Computed values

At the DD-PBE0 on HSE06 geometries level, the C–Si complex (C_O–Si_Hf) in hafnium(IV) oxide (HfO2) [Pca2_1] (charge +1, spin 1/2, on the O site with 4 Hf at a mean 2.18 Å, about C1 symmetry, nucleus: O with 3 Hf at 2.07 to 2.13 Å, 2.67 Å from the atom with the most spin) (remark: the electron may be partly the host's own) shows an isotropic ¹⁷O hyperfine coupling a of -20.8 MHz, an axial ¹⁷O hyperfine coupling b (A∥ = a + 2b) of -4.99 MHz, a quadrupole coupling eQVzz/h of ¹⁷O of 1.76 MHz and a net spin on the atom (in its Voronoi cell) of 0.034 electrons.